Q: What does AM05 give for a (0 0 1)-oriented surface of Mo2VO6 [P4_2/mnm, no. 136] (12.5 Å film) (remark: doubtful: the cell's symmetry or starting geometry may have kept it from a lower structure)?
A: The electron work function is 4.31 eV.

Q: What does BEEF-vdW give for a (1 0 0)-oriented surface of Mn2Ga5 [P4/mbm, no. 127] (4.3 Å film)?
A: The electron work function is 4.32 eV.

Task: estimate the TASK result for a (0 0 1)-oriented surface of ScNiP [Pnma, no. 62] (3.5 Å film).
Answer: electron work function 1.82 eV

Q: What does HSE06 hybrid DFT give for a (1 1 0)-oriented surface of NbCrN [P4/nmm, no. 129] (8.5 Å film)?
A: The electron work function is 3.70 eV.

Task: estimate the r2SCAN meta-GGA result for a (0 1 0)-oriented surface of Mo2N3 [Cm, no. 8] (8.5 Å film).
Answer: electron work function 4.18 eV

Q: What does r2SCAN meta-GGA give for the (311) surface of NbRh3 [Pm-3m] (3.5 Å film)?
A: The electron work function is 4.36 eV.

Task: estimate the DFT (PBEsol) result for a (1 0 0)-oriented surface of FeIrPt6 [I4/mmm, no. 139] (3.9 Å film).
Answer: electron work function 5.62 eV

Task: estimate the r2SCAN+SOC result for a (11-20)-oriented surface of BaSbAs [P3m1, no. 156] (14.4 Å film).
Answer: electron work function 3.52 eV

Q: What does DFT (PBEsol) give for the (001) surface of Ta4NbC5 [I4/m] (6.7 Å film)?
A: The electron work function is 3.59 eV.

Q: What does MVS give for a slab cut parallel to the (110) plane of TiMoC (about 8 Å thick)?
A: The electron work function is 3.32 eV.

Q: What does DFT (PBEsol) give for a (1 1 0)-oriented surface of Pt5Ag [P4/mmm, no. 123] (3.9 Å film)?
A: The electron work function is 5.65 eV.

Q: What does vdW-DF2 give for a (1 0 0)-oriented surface of LuVO3 [Pnma, no. 62] (11.1 Å film)?
A: The electron work function is 3.75 eV.

Task: estimate the HSE06 hybrid DFT result for a (0 0 1)-oriented surface of HfB12 [Fm-3m, no. 225] (3.7 Å film) (remark: doubtful).
Answer: electron work function 6.12 eV

Q: What does HSE06 hybrid DFT give for the (001) surface of FeCu8 [I4/mmm] (3.5 Å film) (remark: not the ground state)?
A: The electron work function is 4.36 eV.

Q: What does HSE12s+SOC give for the (101) surface of NbRh [P4/mmm] (4.6 Å film) (remark: doubtful: the cells may differ in a second way, such as a distortion that only some of them made, so their differences needn't come from the stated change)?
A: The electron work function is 4.58 eV.

Q: What does vdW-DF-cx give for a (1 0 0)-oriented surface of BaMg2Si2 [I4/mmm, no. 139] (6.9 Å film)?
A: The electron work function is 2.92 eV.